First-principles data

Q: What does r²SCAN+U and HSE06 give for Sr₂InMoO₆ (space group P2₁/c, #14)?
A: The highest longitudinal-optic (LO) polar mode frequency is 754 cm-1.

Q: What does r²SCAN+U and HSE06 give for Cr(SeO₃)₂ (space group P2₁/c, #14)?
A: The highest longitudinal-optic (LO) polar mode frequency is 833 cm-1.

Task: estimate the r²SCAN+U and HSE06 result for MnCrSb₂O₈ (space group Cmmm, #65).
Answer: highest longitudinal-optic (LO) polar mode frequency 810 cm-1

Task: estimate the r²SCAN result for CaCN2 (space group R-3m).
Answer: highest longitudinal-optic (LO) polar mode frequency 2221 cm-1

Task: estimate the r²SCAN and HSE06 result for SrVTeO₆ (space group P3̄1c, #163).
Answer: highest longitudinal-optic (LO) polar mode frequency 729 cm-1

Q: What does r²SCAN give for pekovite (SrSi₂B₂O₈)?
A: The highest longitudinal-optic (LO) polar mode frequency is 1217 cm-1.

Q: What does r²SCAN give for In₅S₅Cl (space group P2₁/m, #11)?
A: The highest longitudinal-optic (LO) polar mode frequency is 333 cm-1.

Task: estimate the r²SCAN and r²SCAN+rVV10 result for Rb₂PdI₂Br₄ (space group I4/mmm, #139).
Answer: highest longitudinal-optic (LO) polar mode frequency 263 cm-1

Task: estimate the r²SCAN result for BaAu₂F₈ (space group I4̄, #82).
Answer: highest longitudinal-optic (LO) polar mode frequency 640 cm-1

Task: estimate the r²SCAN and HSE06 result for NaCa₃RuO₆ (space group R3̄c, #167).
Answer: highest longitudinal-optic (LO) polar mode frequency 699 cm-1

Task: estimate the r²SCAN result for beta-potassium sulphate.
Answer: highest longitudinal-optic (LO) polar mode frequency 1189 cm-1

Task: estimate the r²SCAN result for CaB₂C₂ (space group I4/mcm, #140).
Answer: highest longitudinal-optic (LO) polar mode frequency 1272 cm-1

Task: estimate the r²SCAN result for SrSnO3 (space group R-3c) (remark: has imaginary modes).
Answer: highest longitudinal-optic (LO) polar mode frequency 745 cm-1

Task: estimate the r²SCAN and r²SCAN+rVV10 result for Sb₂SeS₂ (space group R3̄m, #166).
Answer: highest longitudinal-optic (LO) polar mode frequency 258 cm-1

Q: What does r²SCAN give for FeAs₄ (space group C2/m, #12)?
A: The highest longitudinal-optic (LO) polar mode frequency is 333 cm-1.

Task: estimate the r²SCAN and r²SCAN+rVV10 result for Ba₂Cu₂ThSe₅ (space group C2/m, #12).
Answer: highest longitudinal-optic (LO) polar mode frequency 219 cm-1

Task: estimate the r²SCAN result for calcium peroxide (space group C2/c, #15).
Answer: highest longitudinal-optic (LO) polar mode frequency 504 cm-1

Q: What does r²SCAN and r²SCAN+rVV10 give for yttrium sesquitelluride (space group Fddd, #70)?
A: The highest longitudinal-optic (LO) polar mode frequency is 202 cm-1.

Task: estimate the r²SCAN and r²SCAN+rVV10 result for RbYbI₃ (space group Pnma, #62).
Answer: highest longitudinal-optic (LO) polar mode frequency 131 cm-1

Task: estimate the r²SCAN result for CaY2O4 (space group Cmcm).
Answer: highest longitudinal-optic (LO) polar mode frequency 615 cm-1

Q: What does r²SCAN give for Ba2Ag2SeSF2 (space group P4mm)?
A: The highest longitudinal-optic (LO) polar mode frequency is 345 cm-1.

Task: estimate the r²SCAN result for V₂Fe₃Ge₂ (space group R3m, #160).
Answer: highest longitudinal-optic (LO) polar mode frequency 398 cm-1

Q: What does r²SCAN give for Cu₂CdSiTe₂S₂ (space group Fmm2, #42)?
A: The highest longitudinal-optic (LO) polar mode frequency is 462 cm-1.

Task: estimate the r²SCAN+U+rVV10 and HSE06 result for V₂O₃(OH)₂ (space group C2/m, #12).
Answer: highest longitudinal-optic (LO) polar mode frequency 3189 cm-1